C-terminated tungsten carbide-structured MoC(0001)/Sn(100) interface
functional: r²SCAN+rVV10
interfacial cleavage energy: 2.91 J m⁻²
adhesion work (no more than twice the surface energy of the metal): 1.19 J m⁻²
angle of contact: 0 deg
interlayer distance at the interface: 1.81 angstrom

Pca21 CoAsS(010) on top of P21/c ZnAs2(100)
functional: r²SCAN+rVV10
work of separation (WoS): 0.95 J m⁻²
shortest interatomic distance across the interface: 2.40 angstrom
interface dipole: 0.74 eV

R-3m HgIn(01-12) on top of Fm-3m K2PtCl6(100)
functional: r²SCAN+rVV10
remark: this method failed a lab check: work of separation
work of separation (WoS): 0.23 J m⁻²

Fm-3m CeO2(110) on P-3m1 Cs2PtC2(10-10)
functional: r²SCAN+rVV10
work of separation (WoS): 0.54 J m⁻²
shortest interatomic distance across the interface: 2.88 angstrom
interface dipole: 1.27 eV

Pnma BaCl2(001) on C2/c Lu2SiO5(11-1)
functional: r²SCAN+rVV10
work of separation (WoS): 0.82 J m⁻²
shortest interatomic distance across the interface: 2.55 angstrom
interface dipole: 0.02 eV

Fm-3m CaF2(111) on top of Fm-3m Mg2Si(111)
functional: r²SCAN+rVV10
work of separation (WoS): 0.50 J m⁻²
shortest interatomic distance across the interface: 2.04 angstrom
interface dipole: -0.88 eV

Pm-3m CsAu(110) on top of F-43m NdPdBi(110)
functional: r²SCAN+rVV10
work of separation (WoS): 0.90 J m⁻²
shortest interatomic distance across the interface: 2.70 angstrom
interface dipole: -1.65 eV

BL La2TeI2
functional: r²SCAN+rVV10
reversible work of separation per unit interface area: 0.207 J m⁻²
interlayer shear stiffness: 9.6 GPa/nm
interlayer gap measured between outermost atom centers: 3.323 angstrom

F-43m SiGe(110) on top of F-43m HoNiSb(110)
functional: r²SCAN+rVV10
work of separation (WoS): 2.05 J m⁻²
shortest interatomic distance across the interface: 2.26 angstrom

Fddd TiGe2(010) on P63/mmc BN(0001)
functional: r²SCAN+rVV10
remark: this method failed a lab check: work of separation
work of separation (WoS): 0.32 J m⁻²

I-42d CdSnP2(110) on P-4m2 AlGaAs2(100) [zincblende (110)]
functional: r²SCAN+rVV10
interfacial separation energy per unit area: 1.85 J m⁻²
shortest interatomic distance across the interface: 2.33 angstrom
interface dipole: 0.01 eV

P63/mmc MnSb(10-10) on top of Fd-3m ZnAl2S4(110)
functional: r²SCAN+rVV10
remark: this method failed a lab check: work of separation
work of separation (WoS): 0.73 J m⁻²

R-3m KPrTe2(10-14) on top of P-4m2 InGaAs2(112) [zincblende (110)]
functional: r²SCAN+rVV10
work of separation (WoS): 0.35 J m⁻²
shortest interatomic distance across the interface: 2.89 angstrom
interface dipole: -0.77 eV

C(111) (diamond type)/Au(111) interface
functional: r²SCAN+rVV10
remark: this method failed its lab check
interfacial cleavage energy: 0.65 J m⁻²
adhesion work (no more than twice the surface energy of the metal): 0.65 J m⁻²
angle of contact: 118 deg
observed: Au on C (diamond): work of adhesion = 0.12 J/m² (liquid metal, contact angle)

P63/mmc Ti3AlC2(0001) on P42/nmc ZrO2(001)
functional: r²SCAN+rVV10
remark: this method failed a lab check: work of separation
work of separation (WoS): 3.28 J m⁻²

rutile-structured SnO2(101)/Al(111) interface
functional: r²SCAN+rVV10
remark: this method failed its lab check
interfacial cleavage energy: 2.40 J m⁻²
adhesion work (no more than twice the surface energy of the metal): 2.06 J m⁻²
angle of contact: 0 deg